Computed values

crystal	case	theory	remark	E_mix (reference: AlN and AlP sheets of the same type) [meV atom⁻¹]
Al2PN	sheet	GGA-PBEsol	doubtful: the cell and its end members may not have kept one structure	177.2
Al4PN3	freestanding sheet	RPBE	doubtful: the cell and its end members may not have kept one structure	170.7